First-principles data

Within DFT-r2SCAN, CaPbB4C4 (space group I422, #97) (remark: doubtful: it includes the strain energy of another functional's geometry) is found to have an energy of mixing ΔE_mix (reference states: CaB2C2 and PbB2C2, both in space group I4/mcm) of 16.11 meV per atom.